{"compound": "amorphous In-Zn oxide (In:Zn = 1:5)", "system": "Zn atom (bonded to 4 O; 3.93 Å from the defect) at an O vacancy holding one H (charge -1; as H on metal; the missing O was bonded to 4 Zn; nearest metals Zn at 1.7 Å, Zn at 1.8 Å, Zn at 1.9 Å, Zn at 2.1 Å and Zn at 3.2 Å)", "method": "LAK on r2SCAN geometries", "remark": "such values missed their lab check; a learned potential made the glass; it may ionize in a larger cell; metals trap two of the electrons, and in HSE06 such forms are almost never as stable as charge +1", "⁶⁷Zn NQCC (C_Q) [MHz]": 12.8}
{"compound": "amorphous In-Zn oxide (In:Zn = 1:3)", "system": "Zn atom (bonded to 4 O; 3.15 Å from the defect) at an O vacancy holding two H (charge 0; as two H on metals; the missing O was bonded to 4 Zn; nearest metals Zn at 1.7 Å, Zn at 2.0 Å, Zn at 2.5 Å, Zn at 3.1 Å and Zn at 3.4 Å)", "method": "HSE06 on r2SCAN geometries", "remark": "such values missed their lab check; a learned potential made the glass; includes a lasting rearrangement of the glass", "⁶⁷Zn NQCC (C_Q) [MHz]": -11.3}
{"compound": "a-In–Ga–Zn–O with cation ratio In:Ga:Zn = 5:1:6", "system": "Zn atom (bonded to 4 O; 3.75 Å from the defect) at an O vacancy with one H 2.7 Å away (charge -1; as H on metal; the missing O was bonded to 1 In, 1 Ga and 1 Zn; the metals nearest to the vacant site are Ga at 1.6 Å, Zn at 1.7 Å, In at 2.3 Å, Zn at 3.2 Å and Zn at 3.7 Å)", "method": "HSE06 on r2SCAN geometries", "remark": "such values missed their lab check; a learned potential made the glass; it may ionize in a larger cell; metals trap two of the electrons, and in HSE06 such forms are almost never as stable as charge +1", "⁶⁷Zn NQCC (C_Q) [MHz]": 15.8}
{"compound": "amorphous Ga-Zn oxide (Ga:Zn = 2:1)", "system": "Zn atom (bonded to 4 O; 3.47 Å from the defect) at interstitial H (charge +1; as a hydroxyl; nearest metals Ga at 2.4 Å, Ga at 2.5 Å, Zn at 2.5 Å, Ga at 2.6 Å and Ga at 3.4 Å)", "method": "DFT (r2SCAN)", "remark": "such values missed their lab check; a learned potential made the glass; includes a lasting rearrangement of the glass; the sign means little, as η is near 1", "⁶⁷Zn NQCC (C_Q) [MHz]": -25.6, "η (EFG)": 0.92}
{"compound": "amorphous Ga-Zn-O with Ga:Zn = 1:5", "system": "Zn atom (bonded to 4 O at 1.96 to 2.04 Å), defect-free, melt-quenched sample 7", "method": "r2SCAN with semicore states", "remark": "such values missed their lab check; a learned potential made the glass", "⁶⁷Zn NQCC (C_Q) [MHz]": 17.3}
{"compound": "amorphous In-Ga-Zn oxide (In:Ga:Zn = 1:1:2)", "system": "Zn atom (bonded to 4 O; 3.86 Å from the defect) at an O vacancy (charge +2; the missing O was bonded to 1 Ga and 3 Zn; nearest metals Zn at 2.1 Å, Zn at 2.3 Å, Ga at 2.9 Å, Zn at 2.9 Å and Zn at 3.4 Å)", "method": "LAK on r2SCAN geometries", "remark": "such values missed their lab check; a learned potential made the glass", "⁶⁷Zn NQCC (C_Q) [MHz]": 34.6}
{"compound": "amorphous In-Ga-Zn oxide (In:Ga:Zn = 1:4:1)", "system": "Zn atom (bonded to 4 O; to 5 O without the defect; 3.76 Å from the defect) at interstitial H (charge -1; as a hydroxyl; nearest metals In at 2.4 Å, Ga at 2.5 Å, Ga at 2.7 Å, In at 2.8 Å and In at 2.8 Å)", "method": "HSE06 on r2SCAN geometries", "remark": "such values missed their lab check; a learned potential made the glass; metals trap two of the electrons, and in HSE06 such forms are almost never as stable as charge +1; includes a lasting rearrangement of the glass", "⁶⁷Zn NQCC (C_Q) [MHz]": 13.3}
{"compound": "amorphous Ga-Zn-O with Ga:Zn = 1:1", "system": "Zn atom (bonded to 3 O and 2 H; to 4 O without the defect; 1.76 Å from the defect) at an O vacancy holding two H (charge 0; as two H on metals; the missing O was bonded to 2 Ga and 1 Zn; nearest metals Ga at 1.8 Å, Zn at 2.0 Å, Zn at 3.0 Å, Zn at 3.1 Å and Ga at 3.2 Å)", "method": "DFT (r2SCAN)", "remark": "such values missed their lab check; a learned potential made the glass; includes a lasting rearrangement of the glass", "⁶⁷Zn NQCC (C_Q) [MHz]": 33.3, "η (EFG)": 0.40}
{"compound": "amorphous In-Zn oxide (In:Zn = 1:1)", "system": "Zn atom (bonded to 4 O; 3.75 Å from the defect) at an O vacancy holding one H (charge -1; as H on metal; the missing O was bonded to 1 In and 2 Zn; nearest metals Zn at 1.8 Å, In at 2.4 Å, Zn at 2.4 Å, In at 3.4 Å and Zn at 3.7 Å)", "method": "DFT (r2SCAN)", "remark": "such values missed their lab check; a learned potential made the glass; it may ionize in a larger cell; metals trap two of the electrons, and in HSE06 such forms are almost never as stable as charge +1", "⁶⁷Zn NQCC (C_Q) [MHz]": 15.8, "η (EFG)": 0.69}
{"compound": "amorphous Ga-Zn oxide (Ga:Zn = 1:2)", "system": "Zn atom (bonded to 4 O; 3.34 Å from the defect) at an O vacancy holding one H (charge -1; as H on metal; the missing O was bonded to 1 Ga and 3 Zn; nearest metals Zn at 1.8 Å, Zn at 1.9 Å, Ga at 2.3 Å, Zn at 2.4 Å and Zn at 3.3 Å)", "method": "LAK on r2SCAN geometries", "remark": "such values missed their lab check; a learned potential made the glass; metals trap two of the electrons, and in HSE06 such forms are almost never as stable as charge +1; includes a lasting rearrangement of the glass", "⁶⁷Zn NQCC (C_Q) [MHz]": -18.8}
{"compound": "amorphous In-Ga-Zn oxide (In:Ga:Zn = 2:1:3)", "system": "Zn atom (bonded to 4 O; 2.70 Å from the defect) at an O vacancy holding two H (charge 0; as two H on metals; the missing O was bonded to 2 In and 2 Zn; nearest metals In at 2.2 Å, In at 2.2 Å, Zn at 2.4 Å, Zn at 3.1 Å and Zn at 3.1 Å)", "method": "LAK on r2SCAN geometries", "remark": "such values missed their lab check; a learned potential made the glass", "⁶⁷Zn NQCC (C_Q) [MHz]": 15.7}
{"compound": "a-In–Ga–Zn–O with cation ratio In:Ga:Zn = 2:3:1", "system": "Zn atom (bonded to 4 O; 2.79 Å from the defect) at an O vacancy (charge +2; the missing O was bonded to 1 In and 2 Ga; nearest metals Ga at 2.3 Å, Ga at 2.4 Å, In at 2.6 Å, Zn at 2.8 Å and Ga at 3.1 Å)", "method": "HSE06 on r2SCAN geometries", "remark": "such values missed their lab check; a learned potential made the glass; includes a lasting rearrangement of the glass", "⁶⁷Zn NQCC (C_Q) [MHz]": 18.0}
{"compound": "am-InGaZnO4", "system": "Zn atom (bonded to 5 O; 3.39 Å from the defect) at an O vacancy (charge +2; the missing O was bonded to 1 In and 2 Zn; nearest metals Zn at 2.0 Å, In at 2.2 Å, Zn at 2.4 Å, Ga at 2.7 Å and Ga at 2.7 Å)", "method": "LAK on r2SCAN geometries", "remark": "such values missed their lab check; a learned potential made the glass", "⁶⁷Zn NQCC (C_Q) [MHz]": 20.2}
{"compound": "amorphous Ga-Zn oxide (Ga:Zn = 5:1)", "system": "Zn atom (bonded to 4 O; 3.37 Å from the defect) at interstitial H (charge -1; as H on metal; nearest metals Ga at 1.6 Å, Zn at 2.0 Å, Ga at 3.1 Å, Zn at 3.1 Å and Zn at 3.2 Å)", "method": "DFT (r2SCAN)", "remark": "such values missed their lab check; a learned potential made the glass; usually not the lowest form at this charge; includes a lasting rearrangement of the glass", "⁶⁷Zn NQCC (C_Q) [MHz]": 12.1, "η (EFG)": 0.70}
{"compound": "a-In–Ga–Zn–O with cation ratio In:Ga:Zn = 3:1:2", "system": "Zn atom (bonded to 4 O; 3.99 Å from the defect) at interstitial H (charge -1; as a hydroxyl; nearest metals Zn at 2.4 Å, Zn at 2.5 Å, Ga at 2.9 Å, Ga at 3.2 Å and In at 3.3 Å)", "method": "LAK on r2SCAN geometries", "remark": "such values missed their lab check; a learned potential made the glass; it may ionize in a larger cell; metals trap two of the electrons, and in HSE06 such forms are almost never as stable as charge +1; includes a lasting rearrangement of the glass; the sign means little, as η is near 1", "⁶⁷Zn NQCC (C_Q) [MHz]": -18.7}
{"compound": "amorphous In-Ga-Zn oxide (In:Ga:Zn = 1:3:6)", "system": "Zn atom (bonded to 4 O at 1.96 to 2.02 Å), defect-free, quenched sample 8", "method": "r2SCAN with semicore states", "remark": "such values missed their lab check; a learned potential made the glass", "⁶⁷Zn NQCC (C_Q) [MHz]": 34.7}
{"compound": "amorphous In-Zn-O with In:Zn = 1:2", "system": "Zn atom (bonded to 4 O at 1.89 to 2.03 Å) (the lower in coupling of 2 such), defect-free, melt-quenched sample 7", "method": "LAK on r2SCAN geometries", "remark": "such values missed their lab check; a learned potential made the glass", "⁶⁷Zn NQCC (C_Q) [MHz]": -17.7}
{"compound": "a-In–Ga–Zn–O with cation ratio In:Ga:Zn = 3:2:1", "system": "Zn atom (bonded to 4 O; 3.73 Å from the defect) at an O vacancy with two H 2.1 and 4.1 Å away (charge +2; as one H on metal and a hydroxyl; the missing O was bonded to 1 In and 2 Ga; the metals nearest to the vacant site are Ga at 2.4 Å, In at 2.5 Å, Ga at 2.6 Å, In at 3.2 Å and In at 3.3 Å)", "method": "DFT (r2SCAN)", "remark": "such values missed their lab check; a learned potential made the glass", "⁶⁷Zn NQCC (C_Q) [MHz]": -19.8, "η (EFG)": 0.38}
{"compound": "a-In–Ga–Zn–O with cation ratio In:Ga:Zn = 1:3:2", "system": "Zn atom (bonded to 4 O; 3.44 Å from the defect) at an O vacancy holding one H (charge -1; as H on metal; the missing O was bonded to 2 In, 1 Ga and 1 Zn; nearest metals Ga at 2.1 Å, In at 2.2 Å, Zn at 2.2 Å, In at 2.4 Å and Zn at 3.2 Å)", "method": "DFT (r2SCAN)", "remark": "such values missed their lab check; a learned potential made the glass; it may ionize in a larger cell; metals trap two of the electrons, and in HSE06 such forms are almost never as stable as charge +1", "⁶⁷Zn NQCC (C_Q) [MHz]": 24.3, "η (EFG)": 0.12}
{"compound": "a-In–Ga–Zn–O with cation ratio In:Ga:Zn = 2:1:1", "system": "Zn atom (bonded to 4 O; 3.54 Å from the defect) at an O vacancy (charge 0; the missing O was bonded to 3 In and 1 Zn; nearest metals Zn at 1.5 Å, In at 2.1 Å, In at 2.1 Å, In at 2.6 Å and In at 3.5 Å)", "method": "LAK on r2SCAN geometries", "remark": "such values missed their lab check; a learned potential made the glass; it may ionize in a larger cell; the sign means little, as η is near 1", "⁶⁷Zn NQCC (C_Q) [MHz]": -15.1}
{"compound": "amorphous In-Ga-Zn oxide (In:Ga:Zn = 1:2:1)", "system": "Zn atom (bonded to 4 O at 1.93 to 2.02 Å), defect-free, quenched sample 6", "method": "LAK on r2SCAN geometries", "remark": "such values missed their lab check; a learned potential made the glass", "⁶⁷Zn NQCC (C_Q) [MHz]": -13.7}
{"compound": "a-In–Ga–Zn–O with cation ratio In:Ga:Zn = 4:1:1", "system": "Zn atom (bonded to 4 O; 3.82 Å from the defect) at an O vacancy holding two H (charge +2; as one H on metal and a hydroxyl; the missing O was bonded to 3 In and 1 Zn; nearest metals In at 2.1 Å, In at 2.3 Å, Zn at 2.3 Å, In at 2.6 Å and Ga at 3.3 Å)", "method": "HSE06 on r2SCAN geometries", "remark": "such values missed their lab check; a learned potential made the glass", "⁶⁷Zn NQCC (C_Q) [MHz]": -30.2}